Calculated properties

Q: What does DFT-r2SCAN give for an O atom (bonded to 3 In and 1 Zn; to 2 In and 2 Zn without the defect; 2.27 Å from the defect) at an O vacancy (charge 0; the missing O was bonded to 2 In and 2 Zn; nearest metals In at 1.4 Å, Zn at 1.8 Å, In at 2.4 Å, Zn at 2.8 Å and In at 3.8 Å) in InGaZnO4 in the amorphous state (remark: such values missed their lab check; a learned potential made the glass)?
A: The ¹⁷O QCC (C_Q) is -3.66 MHz and the asymmetry η_Q of the quadrupole coupling tensor is 0.77.

Task: estimate the r²SCAN with semicore states result for an O atom (bonded to 2 In, 1 Ga and 1 Zn at 1.94 to 2.24 Å) (the highest in coupling of 3 such) in amorphous In-Ga-Zn oxide (In:Ga:Zn = 2:2:1) (defect-free, quenched sample 1) (remark: such values missed their lab check; a learned potential made the glass).
Answer: ¹⁷O QCC (C_Q) 2.73 MHz

Task: estimate the LAK on r²SCAN geometries result for an O atom (bonded to 1 In and 2 Ga at 1.80 to 2.06 Å) in amorphous ternary oxide containing indium and gallium in a mole ratio of 1 to 1 (pristine, quenched model 4) (remark: such values missed their lab check; a learned potential made the glass).
Answer: ¹⁷O QCC (C_Q) 4.60 MHz

Q: What does DFT-r2SCAN give for an O atom (bonded to 2 In and 2 Zn; 3.41 Å from the defect) at interstitial H (charge -1; as H on metal; nearest metals Zn at 1.7 Å, In at 1.9 Å, Zn at 2.6 Å, Zn at 2.8 Å and Zn at 3.2 Å) in amorphous ternary oxide containing indium and zinc in a mole ratio of 1 to 3 (remark: such values missed their lab check; a learned potential made the glass; usually not the lowest form at this charge)?
A: The ¹⁷O QCC (C_Q) is 2.13 MHz and the asymmetry η_Q of the quadrupole coupling tensor is 0.82.

Task: estimate the LAK on r²SCAN geometries result for an O atom (bonded to 1 In and 3 Zn; 3.76 Å from the defect) at interstitial H (charge -1; as H on metal; nearest metals In at 1.8 Å, Zn at 1.9 Å, In at 2.5 Å, In at 2.8 Å and Zn at 2.8 Å) in amorphous ternary oxide containing indium and zinc in a mole ratio of 1 to 1 (remark: such values missed their lab check; a learned potential made the glass; usually not the lowest form at this charge).
Answer: ¹⁷O QCC (C_Q) -1.53 MHz

Task: estimate the DFT-r2SCAN result for an O atom (neighbours Ga at 1.87 Å (which has 5 O), Ga at 1.90 Å (4 O), Zn at 1.98 Å (4 O); 3.96 Å from the defect) at an O vacancy (charge +2; the missing O was bonded to 1 In, 1 Ga and 1 Zn; nearest metals In at 2.2 Å, Ga at 2.5 Å, Zn at 2.7 Å, Zn at 3.0 Å and Ga at 3.8 Å) in amorphous In-Ga-Zn oxide (In:Ga:Zn = 1:3:2) (remark: such values missed their lab check; a learned potential made the glass; includes a lasting rearrangement of the glass).
Answer: ¹⁷O QCC (C_Q) 4.93 MHz and asymmetry η_Q of the quadrupole coupling tensor 0.26

Q: What does DFT-r2SCAN give for an O atom (bonded to 1 Ga and 3 Zn at 1.97 to 2.11 Å) in amorphous In-Ga-Zn oxide (In:Ga:Zn = 4:2:3) (defect-free, quenched sample 5) (remark: such values missed their lab check; a learned potential made the glass)?
A: The ¹⁷O QCC (C_Q) is 4.35 MHz and the asymmetry η_Q of the quadrupole coupling tensor is 0.21.

Task: estimate the HSE06 on r²SCAN geometries result for an O atom (bonded to 4 Zn at 1.94 to 2.08 Å) in amorphous InGaZnO_x (In/Ga/Zn molar ratio 1/1/4) (pristine, quenched model 3) (remark: such values missed their lab check; a learned potential made the glass).
Answer: ¹⁷O QCC (C_Q) 3.88 MHz